unsupported (-111) nanosheet comprising 5 cationic layers of m-HfO₂ (P21/c), 2 O per face in a 44 Å² surface unit cell, each replaced with 2 F / r2SCAN on r2SCAN+rVV10 geometries (remark: not checked against measurements) / surface energy per unit area (mean of both faces, relative to the crystal and free HF and H2O at 0 K): -0.27 J/m^2 / E − E_ref (ref.: bulk monoclinic P21/c with isolated HF and H₂O at 0 K): -74.4 meV per cation / reaction energy ΔE_r of the pristine film with HF, releasing H₂O, per O replaced by 2 F (negative if favourable): -2.088 eV / vacuum-level difference ΔE_vac between the two sides (absolute value): 0.00 eV